Simulation summary

| crystal | space group | system | theory | remark | result |
|---|---|---|---|---|---|
| interstitial H near the interface of HfO2 on Si(001) | - | 7.9 Å into the Si from interface 2, the lower (001) face of Si against HfO2, bonded to 2 Si at charge +1, bonded to 1 Si at charge -1 | HISS | one site in one model; shallow levels aren't counted; its depth differs with its charge | stable charge with the Fermi level at the VBM of Si 1 e; stable charge with the Fermi level at the CBM of Si -1 e |
| fluorine-passivated α-Al₂O₃(0001) with 15.3 fluorine atoms per nm² | - | ligand transfer F* + SiCl4 → Cl* + SiFCl3, which hands Cl to a top Al atom (originally bonded to 3 O and 3 F), 1.37 nm² supercell | r2SCAN+rVV10 | - | Bader charge of the reacting Al atom at the transition state 2.62 e; Bader charge of the reacting F atom at the transition state -0.90 e; Bader charge of the reacting Si atom at the transition state 3.02 e; Bader charge of the reacting Cl atom at the transition state -0.74 e |
| nickel monosilicide (NiSi) | Pnma | Pᵢ, most stable site, P takes a site of Ni and pushes that atom out, P next to 3 Ni and 4 Si, host Ni displaced off the lattice sites, P taken from P2 gas | RPBE on rescaled r2SCAN geometries | not checked against measurements | solution energy (without zero-point energy) 1.87 eV; solution energy (with zero-point energy from r2SCAN) 1.91 eV |
| AlH2Cp adsorbed on Al/Rh-terminated RhAl(110) | - | - | rev-vdW-DF2 | some starts fell apart, so it may be short-lived | Al-C bond length within the adsorbate 2.23 Å; longest Al-H bond length within the adsorbate 1.98 Å |